1. BaAgAs (space group P63/mmc), (11-20) surface, 6.8 Å film: optB88-vdW (remark: doubtful: it includes the strain energy of another functional's geometry) surface energy γ 0.9 J m-2